Simulation summary

## the Σ83 (735)[11-2] symmetric tilt grain boundary in bcc W
r2SCAN meta-GGA results
nearest-neighbor W-W distance (shortest): 2.44 Å